DFT results

formula & space group & theory & result \\
\hline
Ca$_2$Au$_6$Sn$_3$ & No. 189 & r²SCAN & Drude plasma frequency 3.72 eV; Fermi-surface rms average of v$_F$ 5.75 ×10⁵ m/s; product of electrical resistivity ρ and carrier mean free path λ 23.5 ×10⁻¹⁶ Ω m²; lowest plasma frequency ω$_p$ 2.94 eV; max. plasma freq. 4.93 eV; ρλ along the most favorable axis 14.0 ×10⁻¹⁶ Ω m² \\
KGaSb & No. 59 & r2SCAN+rVV10 & Drude plasma frequency 4.39 eV; Fermi-surface rms average of v$_F$ 10.8 ×10⁵ m/s; product of electrical resistivity ρ and carrier mean free path λ 28.9 ×10⁻¹⁶ Ω m²; lowest plasma frequency ω$_p$ 0.62 eV; max. plasma freq. 5.67 eV; ρλ along the most favorable axis 17.2 ×10⁻¹⁶ Ω m² \\
HoNi₁₀Si₂ & P4/nmm & r²SCAN & Drude plasma frequency 2.53 eV; Fermi-surface rms average of v$_F$ 1.95 ×10⁵ m/s; product of electrical resistivity ρ and carrier mean free path λ 17.1 ×10⁻¹⁶ Ω m²; lowest plasma frequency ω$_p$ 2.19 eV; max. plasma freq. 2.68 eV; ρλ along the most favorable axis 16.0 ×10⁻¹⁶ Ω m² \\
CaYIr6B4 & Pmmm & r²SCAN & Drude plasma frequency 3.54 eV; Fermi-surface rms average of v$_F$ 5.08 ×10⁵ m/s; product of electrical resistivity ρ and carrier mean free path λ 22.8 ×10⁻¹⁶ Ω m²; lowest plasma frequency ω$_p$ 3.20 eV; max. plasma freq. 3.90 eV; ρλ along the most favorable axis 20.6 ×10⁻¹⁶ Ω m² \\
Hf$_2$N & No. 58 & r²SCAN & Drude plasma frequency 3.96 eV; Fermi-surface rms average of v$_F$ 4.95 ×10⁵ m/s; product of electrical resistivity ρ and carrier mean free path λ 15.9 ×10⁻¹⁶ Ω m²; lowest plasma frequency ω$_p$ 3.29 eV; max. plasma freq. 5.03 eV; ρλ along the most favorable axis 9.85 ×10⁻¹⁶ Ω m² \\
ScNi4Zn & F-43m & r²SCAN & Drude plasma frequency 4.02 eV; Fermi-surface rms average of v$_F$ 3.67 ×10⁵ m/s; product of electrical resistivity ρ and carrier mean free path λ 11.5 ×10⁻¹⁶ Ω m² \\
MgPt4Ga2Al & R-3m & r²SCAN & Drude plasma frequency 6.39 eV; Fermi-surface rms average of v$_F$ 10.4 ×10⁵ m/s; product of electrical resistivity ρ and carrier mean free path λ 13.0 ×10⁻¹⁶ Ω m²; lowest plasma frequency ω$_p$ 5.20 eV; max. plasma freq. 6.90 eV; ρλ along the most favorable axis 11.1 ×10⁻¹⁶ Ω m² \\
W$_4$Mo$_3$ & No. 12 & r²SCAN & Drude plasma frequency 7.25 eV; Fermi-surface rms average of v$_F$ 8.49 ×10⁵ m/s; product of electrical resistivity ρ and carrier mean free path λ 8.31 ×10⁻¹⁶ Ω m²; lowest plasma frequency ω$_p$ 7.06 eV; max. plasma freq. 7.37 eV; ρλ along the most favorable axis 8.12 ×10⁻¹⁶ Ω m² \\
Y3Zn2Al4 & C2/m & r²SCAN & Drude plasma frequency 4.14 eV; Fermi-surface rms average of v$_F$ 5.26 ×10⁵ m/s; product of electrical resistivity ρ and carrier mean free path λ 16.2 ×10⁻¹⁶ Ω m²; lowest plasma frequency ω$_p$ 3.86 eV; max. plasma freq. 4.54 eV; ρλ along the most favorable axis 13.7 ×10⁻¹⁶ Ω m² \\
KSrB$_{12}$ & No. 225 & r²SCAN & Drude plasma frequency 3.73 eV; Fermi-surface rms average of v$_F$ 7.09 ×10⁵ m/s; product of electrical resistivity ρ and carrier mean free path λ 25.2 ×10⁻¹⁶ Ω m² \\
Ta$_3$Zn$_3$N & No. 227 & r²SCAN & Drude plasma frequency 2.16 eV; Fermi-surface rms average of v$_F$ 2.02 ×10⁵ m/s; product of electrical resistivity ρ and carrier mean free path λ 23.9 ×10⁻¹⁶ Ω m² \\
ZrFe2Si2 & I4/mmm & r²SCAN & Drude plasma frequency 2.75 eV; Fermi-surface rms average of v$_F$ 3.92 ×10⁵ m/s; product of electrical resistivity ρ and carrier mean free path λ 27.3 ×10⁻¹⁶ Ω m²; lowest plasma frequency ω$_p$ 2.59 eV; max. plasma freq. 2.83 eV; ρλ along the most favorable axis 25.2 ×10⁻¹⁶ Ω m² \\